First-principles data

crystal & case & theory & remark & result \\
\hline
the aqueous cleavage of the Si-Si bond of Si(SiH3)(OH)2-SiH3 (a cluster model of silicon) by F⁻ with NH4⁺ & 3 further explicit waters, etchant at 1 mol/L, its parts already together, associative path & LC-ωPBE-D3(BJ)/SMD//B3LYP-D4 & this method missed its lab check; the change with temperature is unreliable & log10 of the Eyring rate per bond in s⁻¹ (80 °C, 1 mol/L of preassociated etchant) 1.9 \\
the aqueous cleavage of the Ta-O bond of TaO(OH)2-OTaO(OH)2 (a cluster model of Ta2O5) by water (helped by NH3) & 3 further explicit waters, etchant at 1 mol/L, hydrolysis & PBE0-D3(BJ)/SMD//B3LYP-D4 & this method missed its lab check; the change with temperature is unreliable; rough, as its top isn't a saddle; the metal has fewer neighbors than in many solids, so may react far more easily than its film; the metal may hold too few waters; ωB97M-V's barriers on metals are below measured ones; forms with a further bridge, which can be much lower, were left out & log10 of the Eyring rate per bond in s⁻¹ (80 °C, 1 mol/L of etchant) 4.4 \\